Ba/Ta-codoped HfO2 in the antipolar Pbca phase, 3.12 cation% Ba and 6.25 cation% Ta (relaxed lattice parameters and positions (zero stress), one Hf29Ta2BaO64 SQS, no configurational averaging) was studied in r2SCAN+rVV10, where its effective coordination number of tantalum equals 6.7, its average bond length l_av of Ta equals 2.049 Å, its effective coordination number of hafnium equals 6.8, its average bond length l_av of Hf equals 2.135 Å, its effective coordination number of barium equals 7.0 and its average bond length l_av of Ba equals 2.489 Å.
centrosymmetric orthorhombic (Pbcn) HfO2 with Ca dopants on 6.25% and Ta dopants on 12.5% of the metal sites (relaxed lattice parameters and positions (zero stress), one Hf26Ta4Ca2O64 SQS, no configurational averaging) was studied in r2SCAN+rVV10, where its effective coordination number of tantalum equals 5.7, its average bond length l_av of Ta equals 1.986 Å, its effective coordination number of hafnium equals 5.7, its average bond length l_av of Hf equals 2.078 Å, its effective coordination number of calcium equals 5.9 and its average bond length l_av of Ca equals 2.280 Å.